Simulation summary

1. MoW5Ta6 [Immm, #71]: HISS calculated band gap 0.00 eV